Simulation summary

orthorhombic Pr$_{2}$NiO$_{4}$ (space group Cmce, No. 64) by r2SCAN+U → nearest neighbours (Ni–O) 1.96 Å, nearest neighbours (Pr–O) 2.33 Å
monoclinic ZnPdGaO$_{4}$ (space group C2/m, No. 12) by r²SCAN → nearest neighbours (Ga–O) 1.91 Å, nearest neighbours (Zn–O) 1.92 Å, nearest neighbours (Pd–O) 2.03 Å
orthorhombic MgSn$_{3}$Br$_{8}$ (space group C222, No. 21) by r2SCAN+rVV10 → nearest neighbours (Mg–Br) 2.69 Å, nearest neighbours (Sn–Br) 2.92 Å
C22H16N6O10Zn (space group P-1) by r2SCAN+rVV10 → nearest neighbours (Zn–O) 2.06 Å
α-N (space group Pa-3, No. 205) by r2SCAN+rVV10 → nearest neighbours (N–N) 1.09 Å
TiCrSi (space group P4/nmm) by r²SCAN → nearest neighbours (Cr–Cr) 2.52 Å, nearest neighbours (Cr–Si) 2.53 Å, nearest neighbours (Ti–Si) 2.58 Å
K3PuNb2O9 (space group P-3m1) by r²SCAN → nearest neighbours (Nb–O) 1.99 Å, nearest neighbours (Pu–O) 2.13 Å, nearest neighbours (K–O) 2.87 Å
tetragonal BaRh$_{2}$Sn$_{2}$ (space group I4/mmm, No. 139) by r²SCAN → nearest neighbours (Rh–Sn) 2.61 Å, nearest neighbours (Ba–Sn) 3.59 Å
monoclinic Zr$_{4}$Ru$_{2}$In$_{5}$ (space group P2/m, No. 10) by r²SCAN → nearest neighbours (Zr–Ru) 2.64 Å, nearest neighbours (Ru–In) 2.84 Å, nearest neighbours (In–In) 2.99 Å
orthorhombic Sc$_{6}$IrAl$_{5}$ (space group Cmmm, No. 65) by r²SCAN → nearest neighbours (Sc–Ir) 2.82 Å, nearest neighbours (Sc–Al) 2.86 Å
BaNi3FeO8 (space group C2/m) by r2SCAN+U → nearest neighbours (Ni–O) 1.88 Å, nearest neighbours (Fe–O) 1.99 Å, nearest neighbours (Ba–O) 2.69 Å
orthorhombic Cr$_{5}$Al (space group Cmmm, No. 65) by r²SCAN → nearest neighbours (Cr–Cr) 2.50 Å, nearest neighbours (Cr–Al) 2.59 Å
triclinic C$_{4}$H$_{10}$N$_{8}$O$_{6}$Sr (space group P-1, No. 2) by r2SCAN+rVV10 → nearest neighbours (O–H) 0.97 Å, nearest neighbours (C–H) 1.08 Å, nearest neighbours (C–O) 1.25 Å, nearest neighbours (N–N) 1.25 Å, nearest neighbours (C–N) 1.30 Å, nearest neighbours (Sr–O) 2.56 Å
tetragonal NpCl$_{4}$ (space group I4$_{1}$/amd, No. 141) by r2SCAN+rVV10 → nearest neighbours (Np–Cl) 2.64 Å
La4ReBr5 (space group C2/m) by r2SCAN+rVV10 → nearest neighbours (La–Re) 2.63 Å, nearest neighbours (La–Br) 3.04 Å
schreibersite (Fe$_{2}$NiP) by r²SCAN → nearest neighbours (Ni–P) 2.21 Å, nearest neighbours (Fe–P) 2.29 Å
cubic Sr$_{2}$MnTiO$_{6}$ (space group Pm-3m, No. 221) by r2SCAN+U → nearest neighbours (Mn–O) 1.89 Å, nearest neighbours (Ti–O) 1.92 Å, nearest neighbours (Sr–O) 2.69 Å
orthorhombic Y$_{6}$AuZn$_{2}$ (space group Immm, No. 71) by r²SCAN → nearest neighbours (Zn–Zn) 2.47 Å, nearest neighbours (Y–Zn) 2.89 Å, nearest neighbours (Y–Au) 3.10 Å
rhombohedral Ca$_{2}$ZrNi$_{9}$ (space group R-3m, No. 166) by r²SCAN → nearest neighbours (Ni–Ni) 2.38 Å, nearest neighbours (Zr–Ni) 2.79 Å, nearest neighbours (Ca–Ni) 2.84 Å
orthorhombic ScIrPtZn (space group Pmmm, No. 47) by r²SCAN → nearest neighbours (Pt–Zn) 2.71 Å, nearest neighbours (Sc–Ir) 2.71 Å
Ba3OSe2 (space group C2/c) by r2SCAN+rVV10 → nearest neighbours (Ba–O) 2.45 Å, nearest neighbours (Ba–Se) 3.28 Å
orthorhombic FrAgZrSe$_{3}$ (space group Cmcm, No. 63) by r2SCAN+rVV10 → nearest neighbours (Ag–Se) 2.56 Å, nearest neighbours (Zr–Se) 2.75 Å, nearest neighbours (Fr–Se) 3.64 Å
monoclinic C$_{11}$H$_{16}$Cl$_{2}$N$_{2}$OPd (space group C2, No. 5) by r2SCAN+rVV10 → nearest neighbours (N–H) 1.03 Å, nearest neighbours (H–C) 1.08 Å, nearest neighbours (N–C) 1.34 Å, nearest neighbours (C–O) 1.40 Å, nearest neighbours (N–Pd) 2.01 Å, nearest neighbours (Pd–Cl) 2.31 Å
orthorhombic Sr$_{2}$Cu$_{2}$Ag (space group Immm, No. 71) by r²SCAN → nearest neighbours (Cu–Cu) 2.59 Å, nearest neighbours (Cu–Ag) 2.75 Å, nearest neighbours (Sr–Cu) 3.20 Å